r²SCAN run on Mg12Ni2Sn3 (space group I4/mmm) finished: magnetic moment = 0.0 μB per atom
r²SCAN run on orthorhombic Sr₂Ru₂GeN (space group Immm) finished: magnetic moment = 0.0 μB per atom
r2SCAN+rVV10 run on tetragonal HfWS (space group P4/nmm) finished: magnetic moment = 0.0 μB per atom
PBE run on orthorhombic Zr₂FeNiGa₂ (space group Pmn2₁) finished: magnetic moment = 0.0 μB per atom